Formula & Space group & Case & Functional & Result \\
\hline
LiCdPO4 & I-4 & +1.6% isotropic strain within the (110) plane & MACE-MPA-0 (machine-learned potential) & energy relative to the unstrained cell 1.736 meV/atom; mean in-plane stress, positive in tension 1.248 GPa \\
titanium vanadium oxide (Ti3VO8) & C222 & -2% [100] uniaxial strain & PET-OMat-S (machine-learned potential) & energy relative to the unstrained cell 2.272 meV/atom; uniaxial stress, positive in tension -3.054 GPa \\
Ga6N5P & Cm & +4.5% [010] uniaxial strain & GFN1-xTB (tight binding) & energy relative to the unstrained cell 11.19 meV/atom; uniaxial stress, positive in tension 5.415 GPa \\
SnGeO4 & - & sheet, uniaxial Δa/a_0 = -0.8%, with a the shortest lattice vector & GGA-PBE & energy relative to the unstrained cell 0.780 meV/atom; uniaxial stress, positive in tension -1.002 N/m \\
lithium hydride (LiH) & Fm-3m & +2% (001) biaxial strain, out-of-plane dimension fixed & GGA-PBEsol & energy relative to the unstrained cell 1.883 meV/atom; mean in-plane stress, positive in tension 1.819 GPa \\
BaCaTi2O6 & I-42m & +1.2% biaxial strain in the (100) plane & PET-MAD-S 1.6 (machine-learned potential) & energy relative to the unstrained cell 3.937 meV/atom; mean in-plane stress, positive in tension 4.266 GPa \\
W2MoS5Se & - & sheet, uniaxial Δa/a_0 = -0.5%, with a the shortest lattice vector & GGA-PBEsol & energy relative to the unstrained cell 0.342 meV/atom; uniaxial stress, positive in tension -0.704 N/m \\
GeSSe & P3m1 & -0.8% isotropic strain within the (0001) plane & PBE+D3(BJ) & energy relative to the unstrained cell 1.281 meV/atom; mean in-plane stress, positive in tension -1.206 GPa \\
SnSi3Ge4 & I-42m & +1.2% shear strain between [001] and [110] & GGA-PBEsol & energy relative to the unstrained cell 0.619 meV/atom; shear stress 0.724 GPa \\
MgMn6Sn6 & P6/mmm & -1% biaxial strain in the (0001) plane & MACE-MPA-0 (machine-learned potential) & energy relative to the unstrained cell 1.884 meV/atom; mean in-plane stress, positive in tension -1.705 GPa \\
AgAlB4C4 & P2/m & +1% [001] uniaxial strain & GGA-PBE & energy relative to the unstrained cell 0.137 meV/atom; uniaxial stress, positive in tension 0.937 GPa \\
Al3NPAs & P3m1 & +2% (0001) biaxial strain, out-of-plane dimension fixed & GGA-PBE & energy relative to the unstrained cell 8.631 meV/atom; mean in-plane stress, positive in tension 3.758 GPa \\